Calculations on BiIn2NiPd [P3m1] with HSE06 (remark: doubtful: it includes the strain energy of another functional's geometry) yield a formation energy of -0.27 eV/atom.